Computed values

At the AM05 level, PuOsB4 (Cmmm) (remark: not the ground state) shows a DOS near E_F (about ±0.4 eV) of 0.879 states/eV per atom, a near-E_F spin polarization of 71.37 % and a maximum site-projected spin moment of 4.468 μ_B.
According to LDA (VWN), Pb on the Sn site (Pb_Sn) in AgCu₄Sn (F4̄3m) (1 in every 4 substituted) has a DOS near E_F (about ±0.4 eV) of 0.370 states/eV per atom.
According to HISS, HfSb2 (Pnnm) has a DOS near E_F (about ±0.4 eV) of 0.198 states/eV per atom.
At the r²SCAN level, a neutral Al vacancy in BaAg2AlSe4 (I222) (32-atom cell) shows a DOS near E_F (about ±0.4 eV) of 0.299 states/eV per atom.
At the HSE06 level, B₄NiPd₇ (Cm) shows a DOS near E_F (about ±0.4 eV) of 0.211 states/eV per atom.
At the LDA level, Pb substituting for Zr in Hf2ZrNbN4 (P-6m2) (1 in 4) shows a DOS near E_F (about ±0.4 eV) of 0.358 states/eV per atom.
At the r2SCAN+SOC level, P on the N site (P_N) (next to 6 Nb) in N₄Nb₃Zr (P6̄m2) (1 in every 16 substituted) shows a DOS near E_F (about ±0.4 eV) of 0.279 states/eV per atom.
According to MS0, Yb substituting for Ba in BaCrS3 (P63/mmc) (25% Yb) (remark: 4f moments left out) has a DOS near E_F (about ±0.4 eV) of 0.508 states/eV per atom, a near-E_F spin polarization of 53.48 %, a cell spin magnetic moment of 9.386 μ_B and a maximum site-projected spin moment of 2.644 μ_B.